Task: estimate the PET-OMAD-S (machine-learned potential) result for BaZn₃Ga (I4mm).
Answer: volume per atom 21 A^3/atom

Q: What does DFT (r2SCAN) give for Cs₂PdF₃Cl (Amm2) (remark: doubtful)?
A: The CBM effective mass is 2.49 m₀.